Simulation summary

dissociation of adsorbed BHCl2 into adsorbed BHCl and Cl on Cu(111); RPBE//rev-vdW-DF2 (remark: not checked against measurements); ΔE_rxn (species adsorbed separately) -0.12 eV
bare TiN(100), reaction Mo(cht)(CO)3 → C10H7MoO3* + H* (by C-H scission, with the H going to the surface's N; Mo(cht)(CO)3 = tricarbonyl(cycloheptatriene)molybdenum), 1.16 nm² cell; RPBE//r2SCAN+rVV10 (remark: not checked against measurements); ΔE_rxn (separated reactants → adsorbed products, surface annealed) 1.94 eV
surface reaction MoO2I2* + Al* ⟶ MoO2I* + AlI* on the Mo(110) slab; rev-vdW-DF2 (remark: this method puts whole depositions too far uphill; a bond is so stretched that an adsorbate may be little more than its pieces); ΔE_rxn (species adsorbed separately) 0.11 eV
reaction TiBr4* + SiCl3* → TiBr3* + SiBrCl3* on Si-terminated TiSi(210) (axes b < c < a); r2SCAN+rVV10//rev-vdW-DF2 (remark: this method puts whole depositions too far uphill); ΔE_rxn (species adsorbed separately) 1.30 eV
the reaction Ti(CH3CH(CH2)CH3)(CH3)Cl2* + H* → Ti(CH3)Cl2* + CH3CH(CH3)CH3* on Al-terminated Al3Ti(110); optB88-vdW//rev-vdW-DF2 (remark: this method puts whole depositions too far uphill); ΔE_rxn (species adsorbed separately) -0.36 eV
bare W(110), reaction Mo(CO)6 → Mo(CO)5* + CO*, 1.13 nm² cell; r2SCAN+rVV10 (remark: not checked against measurements); ΔE_rxn (separated reactants → adsorbed products, surface annealed) -6.22 eV
dissociation of adsorbed SiHBr3 into SiBr3* and H* on Si-terminated NbSi2(10-12); rev-vdW-DF2 (remark: not checked against measurements); ΔE_rxn (species adsorbed separately) -1.16 eV
H atom transfer from adsorbed CH2NH2 to the Si-terminated (112) surface of tetragonal MoSi2, leaving CH2NH*; RPBE//rev-vdW-DF2 (remark: not checked against measurements); ΔE_rxn (species adsorbed separately) -0.16 eV